Computed values

Task: estimate the GGA-PBEsol result for trigonal BaCa2SrTaNbO9 (P3m1).
Answer: volume per atom 15.4 Å³/atom

Task: estimate the r2SCAN+D3(BJ) result for monoclinic ScSb3SeTe5 (Pm).
Answer: calculated Eg 0.68 eV